{"compound": "SrMgPtGa2", "space_group": "No. 5", "system": "Ba substitutional on Sr (BaSr), 1 of 5 replaced", "method": "r2SCAN+D3(BJ)-ATM+SOC", "mean density of states in a window of roughly ±0.4 eV centred on EF [states/eV per atom]": 0.464}
{"compound": "Ba2Au4Ga3Sb", "space_group": "No. 115", "method": "DFT (LDA)", "mean density of states in a window of roughly ±0.4 eV centred on EF [states/eV per atom]": 0.490}